## BiSb3Se6, neutral Se vacancy defect (Vac_Se) (site 4 of 6) in a sheet, 20-atom supercell, elemental reference states
r²SCAN results
remark: doubtful: it includes the strain energy of another functional's geometry
ΔEf: 1.89 eV

## MoPtNi (100) surface (No. 44), d_slab = 5.4 Å
GGA-PBEsol results
⟨dNN⟩: 2.494 Å
separation of the film's two opposite outermost atomic planes: 3.874 Å
closest atom–atom distance: 2.473 Å

## In2Ga2AlAs5 (Cm)
GGA-PBE results
ρ: 4.944 g cm⁻³
⟨dNN⟩: 2.519 Å
unit-cell parameter a: 13.88 Å
length of lattice vector b: 4.183 Å
c: 10.24 Å
angle β between the conventional lattice vectors a and c: 119.5 deg

## wurtzite ZnO (P63mc), (10-10) surface, 8.4 Å film
LDA results
surface energy σ: 1.41 J m⁻²

## Cd2Zn3Se4Te (Imm2), (100) surface, 4.2 Å film
LAK results
electron affinity (EA): 3.45 eV

## In2Al5AsP6 (No. 8)
PET-MAD-S 1.6 (machine-learned potential) results
volume per atom: 22.2 Å³/atom

## In2GaAl3N6 (No. 8), C-for-N substitution (C_N) (next to 3 Al and 1 In), sublattice concentration 1/18
PBEsol+D3(BJ) results
M_tot per cell: 1 μ_B
maximum local spin moment: 0.379 μ_B

## Nb2WVO8 (No. 35)
GGA-PBEsol results
remark: not the ground state
unit-cell parameter a: 6.729 Å
length of lattice vector b: 6.820 Å
c: 5.778 Å